DFT results

## Nb5Mo3 (space group No. 123)
r²SCAN results
density of states within about 0.4 eV of the Fermi level: 0.835 states/eV per atom

## TiNiSi-type MnCoSi, +3% biaxial (001) strain at constant perpendicular cell length
MS1 results
density of states within about 0.4 eV of the Fermi level: 0.359 states/eV per atom
spin polarisation near the Fermi level: -20.59 %
largest spin moment on one atom: 3.344 μB
experimental value: unstrained MnCoSi (TiNiSi type, Pnma): ordered moment 2.6 μB (for Mn)

## Co2PdPtNi8 (space group No. 12)
optPBE-vdW results
density of states within about 0.4 eV of the Fermi level: 1.386 states/eV per atom
spin polarisation near the Fermi level: -64.92 %
largest spin moment on one atom: 1.737 μB

## Ir3Rh3Pt2Al8 (space group No. 42), Fmm2 ordering, 43% unlike pairs
HSE results
density of states within about 0.4 eV of the Fermi level: 0.203 states/eV per atom

## FeIr2Zn (space group No. 123), ε_biax = +1% in the (001) plane
GGA-PBEsol results
density of states within about 0.4 eV of the Fermi level: 0.904 states/eV per atom
largest spin moment on one atom: 2.292 μB
orbital moment of the most magnetic element: 0.087 μB
energy relative to the unstrained cell: 1.908 meV/atom
mean in-plane stress, positive in tension: 2.281 GPa

## Ta11W (space group No. 65)
GGA-PBEsol results
density of states within about 0.4 eV of the Fermi level: 1.207 states/eV per atom

## URh2Ge2 (space group No. 139), +1.6% [100] uniaxial strain
r²SCAN results
density of states within about 0.4 eV of the Fermi level: 0.784 states/eV per atom
spin polarisation near the Fermi level: 26.33 %
largest spin moment on one atom: 2.618 μB
energy relative to the unstrained cell: -11.30 meV/atom
uniaxial stress, positive in tension: 2.523 GPa

## 4Hc-TaSe2 (space group P63mc)
HLE17 results
density of states within about 0.4 eV of the Fermi level: 0.709 states/eV per atom

## Nb4O5 (space group P42/nmc), -2.4% biaxial strain in the (110) plane, other dimensions held
GGA-PBEsol results
density of states within about 0.4 eV of the Fermi level: 0.280 states/eV per atom
energy relative to the unstrained cell: 26.61 meV/atom
mean in-plane stress, positive in tension: -15.55 GPa

## HfZrAg (space group No. 107)
GGA-PBEsol results
density of states within about 0.4 eV of the Fermi level: 0.654 states/eV per atom
energy relative to the P4/mmm order: -1.653 meV/atom

## Ge2BiO3 (space group No. 12)
r²SCAN+rVV10 results
density of states within about 0.4 eV of the Fermi level: 0.191 states/eV per atom

## Ti3NbSiC2 (space group No. 63)
WC results
density of states within about 0.4 eV of the Fermi level: 0.428 states/eV per atom

## Ni9GeSb2 (space group No. 123), -3% [001] uniaxial strain
DFT-LDA results
density of states within about 0.4 eV of the Fermi level: 0.681 states/eV per atom

## Ta3MoSe8 (space group No. 44), -1% [100] uniaxial strain
r²SCAN+D3(BJ) results
density of states within about 0.4 eV of the Fermi level: 0.554 states/eV per atom
energy relative to the unstrained cell: 1.124 meV/atom
uniaxial stress, positive in tension: -1.597 GPa

## ZrCrP (space group No. 62)
DFT-LDA results
density of states within about 0.4 eV of the Fermi level: 0.869 states/eV per atom
largest spin moment on one atom: 1.419 μB

## Co4Pt (space group No. 87), 120° spiral magnetic order
GGA-PBEsol results
density of states within about 0.4 eV of the Fermi level: 2.097 states/eV per atom
largest spin moment on one atom: 1.003 μB
energy relative to the parallel start: 177.0 meV per Co atom

## AuIn2 (space group No. 62), ε_biax = -1.6% in the (100) plane
r²SCAN results
remark: doubtful
density of states within about 0.4 eV of the Fermi level: 0.354 states/eV per atom

## MgTi2O4 (space group Cmcm)
MS-PBEl results
density of states within about 0.4 eV of the Fermi level: 0.418 states/eV per atom

## Nb2CoAl4 (space group No. 8), without spin polarization
MS1 results
density of states within about 0.4 eV of the Fermi level: 0.554 states/eV per atom

## Ge3Si2C (space group No. 156), 8 GPa
WC results
density of states within about 0.4 eV of the Fermi level: 0.137 states/eV per atom

## W3ZrS6Te2 (space group No. 44), -2% [001] uniaxial strain
optB88-vdW results
density of states within about 0.4 eV of the Fermi level: 0.431 states/eV per atom

## ordered ReTiS1.5Te2.5 (space group No. 156)
OFR2 results
density of states within about 0.4 eV of the Fermi level: 0.662 states/eV per atom

## LaMn2GeSi (space group No. 107), AFM stacking of FM (110) layers
mBEEF results
density of states within about 0.4 eV of the Fermi level: 0.641 states/eV per atom
largest spin moment on one atom: 3.287 μB

## In6O (space group No. 166)
DFT-LDA results
density of states within about 0.4 eV of the Fermi level: 0.394 states/eV per atom

## RhNiSi3Ge (space group P21/m)
HSE results
remark: doubtful: the average over energy may be far from the value at the Fermi level itself, and can even change the other way
density of states within about 0.4 eV of the Fermi level: 0.173 states/eV per atom

## ZrNb2ReS8 (space group No. 156)
r²SCAN+D3(BJ) results
density of states within about 0.4 eV of the Fermi level: 0.560 states/eV per atom

## TiCoPtAl (space group No. 93)
PBEsol+SOC results
density of states within about 0.4 eV of the Fermi level: 0.919 states/eV per atom

## La3Zr3Pd8 (space group No. 146)
r²SCAN results
density of states within about 0.4 eV of the Fermi level: 0.640 states/eV per atom

## W4VB6 (space group No. 65)
r²SCAN results
density of states within about 0.4 eV of the Fermi level: 0.361 states/eV per atom

## CoNi5O8 (space group No. 216)
GGA-PBEsol results
remark: doubtful
density of states within about 0.4 eV of the Fermi level: 0.472 states/eV per atom
spin polarisation near the Fermi level: -77.09 %
largest spin moment on one atom: 2.234 μB

## Ti5Co6Cu (space group No. 71)
r²SCAN+rVV10 results
density of states within about 0.4 eV of the Fermi level: 0.833 states/eV per atom

## Ti12CO3N2 (space group No. 35), 7.5 GPa
HSE results
density of states within about 0.4 eV of the Fermi level: 0.356 states/eV per atom